- ThReCo (Imma, no. 74), (301)-oriented surface: r²SCAN surface energy γ 1.83 J/m²